Calculated properties

Ti$_{2}$N in P4$_{2}$/mnm, scandium diffusing by the vacancy mechanism, substituting for Ti, as a complex with a vacant Ti site by DFT (r2SCAN) => magnetic moment of Sc (in the lowest state) 0 μB, relaxation volume (in the lowest state) 1.5 Å³, shortest Sc-N distance (in the lowest state) 2.11 Å
monoclinic ZrO2 in P21/c, Ni on Zr's site, charge +2, spin 1, about C1 symmetry, nucleus: Zr with 7 O at 2.03 to 2.38 Å, 2.38 Å from the atom with the most spin by hybrid DFT (HSE06) (remark: hardly checked against measurements for such a metal; a lower, rearranged state exists; the isotropic part lacks core polarization) => axial ⁹¹Zr hyperfine coupling b (A∥ = a + 2b) -0.43 MHz
AlN(10$\bar{1}$0) with coadsorbed OH (one on each surface Al) and H (one on each surface N), etch step *Al + *NH2 + HCl(g) → *Al-Cl + NH3(g) (HCl turning NH2 into NH3; once the site has reacted with 1 HCl), 0.93 nm² surface cell by HSE06-D3(BJ)//r²SCAN+rVV10 (remark: the surface is metastable, as it has a lower form) => theoretical gap of the thin slab with its surface states (before the step) 5.81 eV, highest occupied level of the slab (before the step, relative to vacuum) -7.86 eV, lowest unoccupied level of the slab (before the step, relative to vacuum) -2.05 eV
hydroxylated m-HfO$_{2}$($\bar{1}$11) surface with terminal OH, bridging OH and H$_{2}$O coverages of 2.3, 2.3 and 2.3 nm⁻², surface O atom (bonded to H and Hf, and to Zr of the adsorbate; accepting an H bond from O, donating an H bond to O; 0.2 Å below the adsorbate-free surface's top heavy atom) beside reacted Zr(NMe2)4 (turned into C8H26N4Zr (with H2 from the slab, on O)), θ = 0.76 nm⁻² by PBEsol ΔSCF on r²SCAN+rVV10 geometries (remark: its lab check passed, but had no case like this; other products may be lower) => core-level O 1s binding energy (from the vacuum level of the adsorbate-free surface, calibrated to one measured line) 536.34 eV, core-level O 1s binding-energy shift (relative to the substrate's own line) 1.45 eV
Cu$_{3}$Al in Pmmn, unsupported nanowire of diameter 0.94 nm with its axis along [100], made, lattice setting a < b, 24 atoms per axial period, Al$_{6}$Cu$_{18}$, at 300 K, axial current, partitioned by projection on atom-centred spheres by DFT (r2SCAN) => share of the ballistic conductance (on the undercoordinated atoms) 77.0 %
CF2C(O)CC(CF)O adsorbed on Al/Cu-terminated η2-CuAl(001) (axes b < c < a) by rev-vdW-DF2 (remark: some starts fell apart, so it may be short-lived) => shortest bond from adsorbate O to surface Al 1.77 Å, shortest bond from adsorbate C to surface Al 1.95 Å, shortest bond from adsorbate C to surface Cu 2.12 Å, longest O-C bond length within the adsorbate 1.36 Å, longest C-C bond length within the adsorbate 1.50 Å, longest C-F bond length within the adsorbate 1.41 Å
zinc-blende GaAs in F$\bar{4}$3m, Mg$_{\mathrm{Ga}}$–N$_{\mathrm{As}}$, charge state -1, C_3v symmetry by HSE06 at r²SCAN's lattice => mean distance from N to 3 Ga neighbours (for the defect's N, 64-site cell, one k-point) 2.020 Å, bond length Mg-N (at the defect, 64-site cell, one k-point) 2.123 Å
Al$_{4}$Ca in I4/mmm, N$_{\mathrm{i}}$–V$_{\mathrm{Al}}$, vacancy on the 4e Al site, in a hole beside the vacant site by PBEsol + defect scattering theory (remark: not checked against measurements; less reliable, as a host atom has left its site) => residual resistivity in the dilute limit (averaged over directions) 37.9 μΩ cm per at.%
Ir in Fm-3m, H-N pair (interstitial H and interstitial N), 108-site supercell by PBEsol on rescaled r²SCAN geometries (remark: not checked against measurements) => binding energy (of the most stable configuration found, positive if they attract) 0.021 eV
(110) surface of silicon with every outermost atom terminated by a single hydrogen atom, etch step Br2(g) → Br (held as an anion, near the surface but with no covalent bond to it) + Br (on a further Si and its neighbour Si), with the surface's Si-Si parted (the first reaction of Br2 near the Si-Si chain bond of (*Si)(*SiH)2SiBr), 1.25 nm² surface cell by transition-state theory on HSE06-D3(BJ)//r²SCAN+rVV10 with a ωB97M-V cluster correction (remark: r2SCAN+rVV10 missed its lab check on barriers; a lower path may exist; another bond may react more easily) => log10 of the rate of crossing the barrier in s⁻¹ (from the gas at 1 Torr, per free site, 25 °C) -15.6, log10 of the rate of crossing the barrier in s⁻¹ (from the gas at 1 Torr, per free site, 250 °C) -8.0, log10 of the rate of crossing the barrier in s⁻¹ (from the gas at 1 Torr, per free site, 600 °C) -3.8, log10 of the rate constant of crossing the barrier in s⁻¹ (from the adsorbed state, 25 °C) -10.3, log10 of the rate constant of crossing the barrier in s⁻¹ (from the adsorbed state, 250 °C) -0.6, log10 of the rate constant of crossing the barrier in s⁻¹ (from the adsorbed state, 600 °C) 4.5
rhombohedral LaAlO$_{3}$, F$_{\mathrm{i}}$ migration, path: the lowest for long-range travel within one plane, charge +1 by hybrid DFT (HSE06) (remark: rough, as the host's stress is far from linear; depends on the cell's size; a rival form or path lies close; not checked against measurements) => lowest principal value of the saddle's elastic dipole less the ground state's orientation average (positive if it expands the crystal) -6.2 eV, middle principal value of the saddle's elastic dipole less the ground state's orientation average (positive if it expands the crystal) 6.8 eV, highest principal value of the saddle's elastic dipole less the ground state's orientation average (positive if it expands the crystal) 8.0 eV
OH-terminated α-cristobalite SiO$_{2}$(101) with 4.9 single Si-OH groups per nm², band of the bend of OH bonded to Si (mixed with the Si-O stretch of OH bonded to Si; motion of the slab's own bonds; 2 modes per cell) at the reacting site before the step O-H* + SiMe3(NMe2) → O-SiMe3* + HNMe2, cell area 1.6 nm² by DFT (PBEsol) (remark: not checked against measurements; rough, from few k-points) => infrared intensity (per cell, summed over both in-plane directions) 190 km/mol